Simulation summary

compound	functional	remark	reaction energy (each species adsorbed separately) [eV]
reaction Al(MeCp)* → Al* + (MeCp)* on Al-terminated D023-ZrAl3(110)	rev-vdW-DF2	this method puts whole depositions too far uphill	-0.02
the reaction CH2C(CH)N* → CH2CN* + CH* on Al/Cu-terminated η2-CuAl(001) (axes b < c < a)	rev-vdW-DF2	not checked against measurements; the surface itself rearranges	-0.06